DFT results

With LDA on r²SCAN+rVV10 geometries, we obtain for a free-standing (001) film of 2 cation layers cut from polar orthorhombic (Pca21) Hf0.5Zr0.5O2 (polar axis c, Hf and Zr in alternate planes, with 2 × (O replaced by 2 F) on each face per 26 Å² cell, faces named by its polarization as cut) (remark: not checked against measurements; the film left that phase as it relaxed, and what it became depends on the search; rough, as the bare film leaves this phase) a reaction energy relative to the bare film per O replaced by 2 F, consuming HF and releasing H$_{2}$O (negative if favorable) of -2.567 eV.

With r2SCAN, we obtain for wurtzite AlN with Mg on 33.3% of the cation sites and Ta on 16.7% of the cation sites (stress-free, one quasi-random Al24Mg16Ta8N48 cell, single domain) (remark: the same calculation in r2SCAN+rVV10 missed its lab check; uncertain, as one strain is very soft; functionals disagree widely) a piezoelectric tensor component d$_{33}$ of 32.9 pm/V.